{"formula": "amorphous phosphosilicate with a 1:8 phosphorus-to-silicon atom ratio (represented by Si32P4O74)", "case": "reaction P-O + H2 → P-H + H-O of one molecule with one P-O bond, at one 1.58 Å bond picked for a low product, with the attacked P bonded to 4 O, and the leaving O to 1 P and 1 Si at an angle of 147° to the bond, with the molecule beside it, before it reacts", "xc": "r2SCAN+rVV10", "remark": "the glass is a bond-switching model", "P–O distance (attacked atom to leaving atom) [angstrom]": 1.58, "r(P_attacked–H_mol) for the molecule's attacking atom [angstrom]": 3.55, "interatomic distance between the reacting molecule's attacking H and the migrating H [angstrom]": 0.75, "distance between the leaving O and the transferred H [angstrom]": 3.34}
{"formula": "BPSG with an atomic ratio B:P:Si = 3:2:14 (modeled as Si28B6P4O75)", "case": "reaction P-O + H2 → P-H + H-O of one molecule with one P-O bond, at one 1.57 Å bond picked for a low product, with the attacked P bonded to 4 O, and the leaving O to 1 P and 1 Si at an angle of 163° to the bond, with the molecule beside it, before it reacts", "xc": "r2SCAN+rVV10", "remark": "the glass is a bond-switching model", "P–O distance (attacked atom to leaving atom) [angstrom]": 1.57, "r(P_attacked–H_mol) for the molecule's attacking atom [angstrom]": 3.32, "interatomic distance between the reacting molecule's attacking H and the migrating H [angstrom]": 0.75, "distance between the leaving O and the transferred H [angstrom]": 3.17}